We ran DFT-HSE06 on a complex of an Y-for-Hf substitution and a Lu-for-Hf substitution in m-hafnium oxide (charge -1, spin 1/2, about C1 symmetry, nucleus: Y with 7 O at 2.17 to 2.34 Å, part of the defect, 2.34 Å from the atom with the most spin) (remark: this charge is never the stable one; the isotropic part lacks core polarization) and found that its principal ⁸⁹Y hyperfine value (smallest in size) is 3.81 MHz, its principal ⁸⁹Y hyperfine value (middle in size) is 3.91 MHz and its principal ⁸⁹Y hyperfine value (largest in size) is 4.30 MHz.
We ran DFT-HSE06 on a complex of a F-for-O substitution and a F-for-O substitution in bixbyite yttrium oxide (charge -1, spin 1/2, about C1 symmetry, nucleus: Y with 6 O at 2.24 to 2.37 Å, 3.74 Å from the atom with the most spin) (remark: hardly checked against measurements for such a metal; the orbital term is left out, and may be large; the isotropic part lacks core polarization) and found that its principal ⁸⁹Y hyperfine value (smallest in size) is -14.1 MHz, its principal ⁸⁹Y hyperfine value (middle in size) is -15.0 MHz and its principal ⁸⁹Y hyperfine value (largest in size) is -22.4 MHz.
When a complex of an Y-for-Hf substitution and a W-for-Hf substitution in ordered Hf0.5Zr0.5O2 (Pc, monoclinic) (polar orthorhombic phase, Hf and Zr in alternate (001) planes, charge 0, spin 1/2, about C1 symmetry, nucleus: Y with 7 O at 2.15 to 2.36 Å, part of the defect, 3.8 Å from the atom with the most spin) is calculated with DFT-HSE06 (remark: hardly checked against measurements for such a metal; the isotropic part lacks core polarization), the principal ⁸⁹Y hyperfine value (smallest in size) is 0.04 MHz, the principal ⁸⁹Y hyperfine value (middle in size) is 0.07 MHz and the principal ⁸⁹Y hyperfine value (largest in size) is -0.12 MHz.
We ran DFT-HSE06 on Y on Zr's site in monoclinic ZrO2 (P21/c) (charge 0, spin 1/2, about C1 symmetry, nucleus: Y with 7 O at 2.17 to 2.37 Å, part of the defect, 2.37 Å from the atom with the most spin) (remark: a lower, rearranged state exists; the isotropic part lacks core polarization) and found that its principal ⁸⁹Y hyperfine value (smallest in size) is 3.15 MHz, its principal ⁸⁹Y hyperfine value (middle in size) is 3.25 MHz and its principal ⁸⁹Y hyperfine value (largest in size) is 3.55 MHz.